Calculated properties

1. NaBiSSe (R3m), (11-20) surface, 6.1 Å film: HSE06@PBE ionization potential 5.02 eV
2. MgZnO2, (001) film, about 11 Å thick: PBE ionization potential 4.46 eV